Calculated properties

[DFT-PBEsol] Sr₂SnS₄ (strontium tin sulfide) (Ama2), neutral missing Sr atom (VSr) (6-fold site), relative to the pure elements, supercell of 28 atoms (remark: doubtful: it includes the strain energy of another functional's geometry): E_form = 7.20 eV
[PET-OMat-S (machine-learned potential)] AlGaNP (Pmm2), neutral missing Al atom (VAl), relative to the pure elements, supercell of 32 atoms: E_form = 3.87 eV
[MACE-MPA-0 (machine-learned potential)] GeSi₃O₈ (P2/m), neutral missing Ge atom (VGe), relative to the pure elements, supercell of 72 atoms: E_form = 9.20 eV
[SevenNet-0+D3(BJ) (machine-learned potential)] In₂Ga₂AlAs₅ (indium gallium aluminum arsenide) (Cm), neutral missing Ga atom (VGa) (site 2 of 2), relative to the pure elements, supercell of 30 atoms: E_form = 2.01 eV
[MACE-MPA-0 (machine-learned potential)] gamma-Ge3N4 (Fd-3m), neutral Ge vacancy (4-fold site), 28-atom cell, Ge-rich: E_form = 5.67 eV
[DFT (r2SCAN)] In₃NPAs (P3m1), neutral missing N atom (VN), relative to the pure elements, supercell of 24 atoms: E_form = 0.28 eV
[DFT (LDA)] rock-salt HfN, neutral missing N atom (VN), 32-atom cell, Hf-rich growth conditions (remark: doubtful: it includes the strain energy of another functional's geometry): E_form = -0.32 eV
[DFT-PBEsol] Hf3ZrO8 (Amm2), neutral Hf vacancy (site 1 of 2), 24-atom cell, from the pure elements: E_form = 16.85 eV